Calculated properties

MACE-MPA-0 (machine-learned potential) gives GeGa<sub>2</sub>O<sub>4</sub> (Ama2) a bulk modulus B of 45 GPa.